Simulation summary

crystal  symmetry  case  theory  remark  result
bare W(110) surface  -  reaction HfCp(NMe2)3 → C11H22HfN3* + H* (by C-H scission; HfCp(NMe2)3 = (cyclopentadienyl)tris(dimethylamido)hafnium) at a full inhibitor layer of aniline (bound by aniline → C6H6N* + ½ H2; 2.0 per nm²), less one molecule per cell,, 1.48 nm² cell, gas at 10 Pa  transition-state theory on rev-vdW-DF2//r²SCAN+rVV10  not checked against measurements; an unconfirmed saddle; with estimated vibrations  log10 of the net rate per site in s⁻¹, ignoring competing reactions (150 °C) 4.0; log10 of the net rate per site in s⁻¹, ignoring competing reactions (250 °C) 4.1; log10 of the net rate per site in s⁻¹, ignoring competing reactions (350 °C) 3.6
non-crystalline In–Ga–Zn oxide with [In]:[Ga]:[Zn] = 1:1:2  -  Zn atom (bonded to 4 O at 1.89 to 2.22 Å), defect-free, quenched sample 5  LAK on r²SCAN geometries  such values missed their lab check; a learned potential made the glass; the sign means little, as η is near 1  quadrupole coupling C_Q of ⁶⁷Zn -29.7 MHz
amorphous InGaZnO4 with a low mass density of 4.75 g cm⁻³  -  O atom (bonded to 2 In and 1 Zn; 3.52 Å from the defect) at an O vacancy holding one H (charge -1; as H on metal; the missing O was bonded to 1 In, 1 Ga and 1 Zn; nearest metals In at 1.7 Å, Zn at 1.8 Å, Ga at 2.3 Å, In at 3.7 Å and In at 4.2 Å)  HSE06 on r²SCAN geometries  such values missed their lab check; a learned potential made the glass; metals trap two of the electrons, and in HSE06 such forms are almost never as stable as charge +1  quadrupole coupling C_Q of ¹⁷O 5.34 MHz
carbon  Fd-3m  substitutional Na, charge +1, 2 unpaired electrons, no free-carrier scattering  PBEsol (partly with r²SCAN force constants) + T-matrix and Boltzmann transport  the same calculation in r2SCAN missed its lab check on dopants that give free carriers; leaves out scattering by the defect's spin or reorientation; rough, as its spin state depends on the k-points; sensitive to a small gap between the defect's levels  lattice thermal conductivity at 300 K (1e17 defects/cm³) 2290 W/(m K); lattice thermal conductivity at 300 K (1e18 defects/cm³) 2140 W/(m K); lattice thermal conductivity at 300 K (1e19 defects/cm³) 1510 W/(m K); lattice thermal conductivity at 300 K (1e20 defects/cm³) 560 W/(m K)
bare α-Al2O3(0001)  -  surface Al atom (bonded to 3 O, and to O of the adsorbate; 0.5 Å above the adsorbate-free surface's top heavy atom) beside reacted acetic acid (split into C2H3O2 (on Al) and H (on O)), coverage 0.73 per nm²  r²SCAN ΔSCF on r²SCAN+rVV10 geometries  other products may be lower  core-level Al 2p3/2 binding-energy shift (relative to the substrate's own line) 0.10 eV; initial-state part of the Al 2p3/2 shift (relative to the substrate's own line) -0.36 eV; final-state (screening) part of the Al 2p3/2 shift (relative to the substrate's own line) 0.46 eV
Cl-terminated Si(100)-(2×1) (one Cl per dimer atom)  -  surface Cl atom (bonded to Hf of the adsorbate; 2.7 Å above the adsorbate-free surface's top heavy atom) beside reacted HfBr4 (split into Br3ClHf (with Cl from the slab, with no bond to the surface) and Br (on Si)), coverage 0.85 per nm²  PBEsol ΔSCF on r²SCAN+rVV10 geometries  its lab check passed, but had no case like this; other products may be lower  core-level Cl 2p3/2 binding energy (from the vacuum level of the adsorbate-free surface, calibrated to one measured line) 204.76 eV
H_fcc/Ru(0001) at θ_H = 1  -  N atom (bonded to 2 C and Zr; one of 3 alike) of intact adsorbed Zr(NMe2)4, coverage 0.99 per nm²  r²SCAN ΔSCF on r²SCAN+rVV10 geometries  not checked against measurements; partly dissociated, with a bond stretched by over 18%; a bond of the surface opens  initial-state part of the N 1s shift (relative to N bonded to 2 C and Zr in gaseous Zr(NMe2)4, after adding the adsorbate-free surface's work function) 1.32 eV
ZrO2(-111) (monoclinic, hydroxylated, bridging OH at 4.5 nm⁻²)  -  surface O atom (bonded to O and 3 Zr; 1.1 Å below the adsorbate-free surface's top heavy atom) beside reacted F2 (split into 2 × F (on Zr)), coverage 0.75 per nm²  r²SCAN on r²SCAN+rVV10 geometries  other products may be lower  Bader charge of O (ground state) -0.71 e
molybdenum monophosphide  P-6m2  Cu diffusing interstitially  optB86b-vdW on r²SCAN geometries  not checked against measurements  migration barrier (along [001]) 1.92 eV; migration barrier (in all three dimensions) 2.58 eV; solution energy at the highest saddle (against bulk Cu) 5.21 eV
H at the Σ3 (111)[1-10] symmetric tilt grain boundary in bcc Mo  -  one solute atom per 0.69 nm²  r²SCAN  not checked against measurements  free-surface segregation energy from an interstitial site in bulk Mo (negative if bound) (solute at its most stable site on either fracture surface) -1.24 eV
α-In2Se3 bilayer whose upper layer (4-fold side up) shifts laterally from BaCcB to CbAaC over an AbBcA lower layer (4-fold side down)  -  under a vertical pressure of 8 GPa, sites lettered from the bottom, anions in capitals  r²SCAN+rVV10  not checked against measurements  magnitude of the electrostatic potential step across a lone α-In2Se3 layer on this lattice 1.364 V
a C vacancy near the interface of SiO2 on the polar faces of 4H-SiC  -  1.3 Å into the 4H-SiC from interface 1, the Si face, (0001), of 4H-SiC against SiO2, at a site bonded to 4 Si  TASK  one site in one model; the defect moves or rebonds away from this site; includes a wider rearrangement of the stack; the same calculation in HSE06 missed its lab check  effective correlation energy U (charge +1) 0.07 eV; effective correlation energy U (charge 0) 1.03 eV
reaction TiCpCl3* + SiH3* → TiCpCl2* + SiH3Cl* on Si-terminated C54-TiSi2(111)  -  -  RPBE//rev-vdW-DF2  this method puts whole depositions too far uphill; a pose with a barely broken bond is lower  reaction energy (each species adsorbed separately) 0.32 eV
the gas-phase reaction SnH3(OiPr) → SnH2(OiPr) + H  -  -  a collision-limit estimate on CCSD(T)//PBE0-D3(BJ)  not checked against measurements  log10 of an upper bound on the high-pressure rate constant in s⁻¹ (200 °C) -17.7; log10 of an upper bound on the high-pressure rate constant in s⁻¹ (300 °C) -11.7; log10 of an upper bound on the high-pressure rate constant in s⁻¹ (400 °C) -7.4
As substitutional at the S site of freestanding single-layer 1T-SnS2  -  -  HSE  the defect holds the carrier little better than the perfect sheet does; the same atoms are lower as another defect; such values missed their lab check  transition level above valence band (+2/+1) 0.08 eV; transition level below conduction band (+2/+1) 2.45 eV; transition level relative to the vacuum level (+2/+1) -7.37 eV
β-Ga2O3 (C2/m) with Sn on 4.17% of the Ga sites (1.6×10²¹ cm⁻³)  -  periodic array of neutral dopants, site beside 6 O, at the undoped r2SCAN lattice, site symmetry m, no spin-orbit coupling  r²SCAN  not checked against measurements  dopant scattering potential for electrons (rms matrix element times cell volume, between states 0.67 Å⁻¹ apart and 1.21 eV from the band edge) 73 eV Å³
aqueous oxidation of the Si-Si bond of Si(OH)-Si under the dimer of a nine-atom cage cut from Si(100) and capped with H (a cluster model of silicon) by peracetic acid  -  3 further explicit waters, etchant at 1 mol/L, multistep oxidation  B3LYP-D4/C-PCM  this method missed its lab check  Gibbs energy rise at 25 °C (between the two points that set ωB97M-V's barrier) 79.2 kJ/mol
bare WC(0001), ending in W  -  tetrakis(dimethylamido)hafnium adsorbed, 0.88 nm² cell  r²SCAN+rVV10  not checked against measurements  molecular adsorption energy (negative if bound) -3.99 eV
hexagonal La2O3  P-3m1  Se on O's site, on the 1a site with 6 La + 6 O neighbours at a mean 2.94 Å, with the pure elements as reservoirs  r²SCAN with HSE06 band edges  not checked against measurements  formation energy with Fermi level in mid gap 3.24 eV; most stable charge with Fermi level in mid gap 0.00 e
*SiHF3 → *SiF3 + *H on NiSi2(111) (Si-terminated)  -  -  rev-vdW-DF2  -  Si-H distance in the transition state (breaking bond) 1.65 Å; magnitude of the transition state's imaginary frequency (rigid slab) 245 cm-1; net Bader charge on the adsorbate in the transition state -0.33 e; zero-point correction to the forward barrier -0.10 eV
amorphous HfO2 film surface with an areal OH density of 6.7/nm²  -  reaction [C6H6N]* + MoCl5 → Cl* + [C6H6N]MoCl4 at a full inhibitor layer of aniline (bound by aniline + OH* → C6H6N* + H2O; 4.2 per nm²), 1.19 nm² cell  r²SCAN+rVV10  not checked against measurements; one patch of a glass that a learned potential made; the separated products may be too high  reaction energy (from the separated reactants to the separated products) -1.03 eV
tetragonal (P42/nmc) ZrO2 with Sm on 6.25% of the cation sites and compensating vacancies on 1.56% of the O sites  -  stress-free, one quasi-random Zr30Sm2O63 cell  r²SCAN  the same calculation in r2SCAN+rVV10 missed its lab check  energy relative to the polar Pca21 phase 4.2 meV per formula unit
gas-phase reaction SnHMe3 → SnMe3 + H  -  -  ωB97M-V//PBE0-D3(BJ)  -  bond dissociation enthalpy at 298 K 320.4 kJ/mol; Gibbs energy of reaction at 298 K and 1 bar 285 kJ/mol; Gibbs energy of reaction at 500 K and 1 bar 261 kJ/mol; Gibbs energy of reaction at 700 K and 1 bar 236 kJ/mol
titanium monosilicide  Pnma  free-standing (100) slab, 1.3 nm thick,, 16 atomic layers, both faces Ti-terminated and cut 0.86 Å above the next Si layer, 300 K, current along [010], by projection on atomic spheres  r²SCAN  very sensitive to the Fermi level  share of the ballistic conductance (layer 1 from the top, Ti) 16.9 %; share of the ballistic conductance (layer 2 from the top, Si) 0.8 %; share of the ballistic conductance (layer 3 from the top, Si) 0.8 %; share of the ballistic conductance (layer 4 from the top, Ti) 10.7 %; share of the ballistic conductance (layer 5 from the top, Ti) 9.4 %; share of the ballistic conductance (layer 6 from the top, Si) 0.5 %